{"compound": "an isolated pair of neutral Na and Sc atoms", "system": "lowest electronic state found, spin-unrestricted", "method": "scalar-relativistic r2SCAN", "expectation value of S² (2.6 Å apart)": 2.16, "expectation value of S² (2.8 Å apart)": 2.02}
{"compound": "dizinc stannate (Zn2SnO4)", "space_group": "P4122", "system": "gallium substituting for zinc (Ga_Zn), on the 4a site with 6 O neighbours at a mean 2.13 Å", "method": "r2SCAN with HSE06 band edges", "remark": "a further charge may be stable; this method missed its lab check", "highest stable charge [e]": 1, "lowest stable charge [e]": 0.00}
{"compound": "Ge(001)-(2×1), bare except at the reaction site", "system": "reaction SiH2* → SiH* + H* (decomposition of an adsorbed fragment; the group's H moves to a surface Ge atom that is bonded to its site) bridging neighbouring atoms of two dimers in one row (Ge and Sn), 2.56 nm² cell", "method": "RPBE//r2SCAN+rVV10", "remark": "not checked against measurements; other bonds change too; the initial surface has a lower form; the surface rearranged as it relaxed", "reaction energy [eV]": 0.72}
{"compound": "process H2O2 + Si(OH)3(OSiF(OH)2) → SiF(OH)2(OOH) + Si(OH)4 in the aqueous phase", "system": "undissociated molecules at 1 mol/L in pure water, no explicit solvent", "method": "r2SCAN-D4/SMD//B3LYP-D4", "remark": "checked against only a few measurements", "Gibbs energy of reaction at 25 °C [kJ/mol]": 29.2}
{"compound": "zinc blende indium monophosphide", "space_group": "F-43m", "system": "Cu_i migration, path: the lowest for long-range travel, charge +1", "method": "DD-r2SCAN", "migration barrier [eV]": 0.74}
{"compound": "gas-phase dissociation MoCpH2 → MoCpH + H", "method": "r2SCAN-D4//ωB97X-D3(BJ)", "remark": "not checked against measurements; a ground state's spin is unsure", "bond dissociation energy at 0 K [eV]": 2.83}
{"compound": "C at the coincidence interface of Rh(111) with bcc Ta(110)", "system": "one solute atom per 0.75 nm², matched at 6:5 surface cells, rotated by 19.5°, Ta strained by -0.4% and -2.4%", "method": "DFT (PBEsol)", "remark": "the same calculation in r2SCAN missed its lab check; an idealized interface, with no sites tried inside the Ta; the conductor would break within itself first", "Rice-Wang change in the work of separation per solute atom (negative if embrittling) (solute on the Rh fracture surface) [eV]": 0.19}
{"compound": "gaseous SMe2", "method": "PBE0-D3(BJ)", "dipole moment [D]": 1.60, "HOMO energy [eV]": -6.26, "theoretical HOMO-LUMO gap [eV]": 6.09, "zero-point energy [kJ/mol]": 198.8, "standard entropy at 298 K [J/(mol K)]": 283, "harmonic wavenumber of the strongest infrared band [cm-1]": 3046}